Calculated properties

According to DFT-r2SCAN, the (001) surface of La2ScTiGe2 [Immm] has an E_surf of 0.5 J/m^2.
According to r²SCAN+U+rVV10, the (100) surface of Ni(NO3)2·2H2O [P21/c] has an E_surf of 0.3 J/m^2.